DFT results

K2Li3FeO4 (P2_1/c, No. 14) by r2SCAN+U -> largest atomic moment 3.71 μB, magnetisation 0.00 T, lead of parallel spins over the best other order -3 meV per magnetic atom
antiperovskite Tm3InN by r²SCAN -> density 10.16 g/cm³, energy above competing phases -87 meV/atom, states at Fermi level 0.37 per eV per atom
WN2 (Fd-3m) by r²SCAN -> electronic permittivity by r2SCAN 8.64
C (Fd-3m, No. 227), substitutional manganese by the study of a defect (r2SCAN, against HSE06's band edges) -> defect's formation energy in mid-gap, under the growth that favours it 7.27 eV
Sc4Sb3S (Cmmm) by r2SCAN+rVV10 -> elongation of the equilibrium shape 1.1, flatness of the equilibrium shape 1.005, share of the equilibrium shape on its main form of face 69 %, mean surface energy of the equilibrium shape 0.67 J/m², formation energy of a 5 nm particle -1.183 eV per atom, sphericity of the equilibrium shape 0.81
Ce5Hf2O12 (C2/m, No. 12) by r²SCAN (remark: the magnetic order is undecided) -> magnetic moment 0.00 μB per atom
Ti3Ir3Al2 (R3m, No. 160) by GGA-PBEsol -> largest atomic moment 1.17 μB, magnetisation 0.00 T, size of the spin polarisation at Fermi level 0.00 %, lead of parallel spins over the best other order -26 meV per magnetic atom
SrYNi2P2 (P6_3/mmc, No. 194) by r²SCAN -> calculated band gap 0.00 eV